Computed values

According to r2SCAN+rVV10, an I atom (bonded to Si of the surface) of reacted SiH2I2 (split into FH2ISi (with F from the slab, with no bond to the surface) and I (on Si)) on F/Si(100)-(2×1) (1 ML, one F per dimer atom) (surface concentration Γ = 0.85 nm⁻²) (remark: other products may be lower) has an interatomic distance of the I-Si bond (adsorbate to substrate) of 2.45 Å and a vertical offset Δz from the highest non-H atom of the pre-adsorption surface of 0.8 Å.